DFT results

Within PBEsol on HSE06 geometries, a magnesium-on-indium substitution adjacent to a hafnium-on-indium substitution (MgIn–HfIn) in cubic In2O3 (charge +1, spin 1/2, on the In site with 6 O at a mean 2.18 Å and the In site with 6 O at a mean 2.19 Å, about C1 symmetry, nucleus: In with 6 O at 2.12 to 2.29 Å, 2.29 Å from the atom with the most spin) is found to have a CQ(¹¹⁵In) of 154 MHz and a net spin within the atom's Voronoi cell of -0.004 electrons.

Within PBEsol on HSE06 geometries, a tungsten-on-indium substitution adjacent to a magnesium-on-zinc substitution (WIn–MgZn) in InGaZnO4 (P2/m, no. 10) (Ga and Zn ordered in rows, charge +1, spin 1, on the In site with 6 O at a mean 2.19 Å, about C1 symmetry, nucleus: In with 6 O at 2.14 to 2.23 Å, 3.34 Å from the atom with the most spin) (remark: sensitive to the k-mesh) is found to have a CQ(¹¹⁵In) of 147 MHz and a net spin within the atom's Voronoi cell of 0.027 electrons.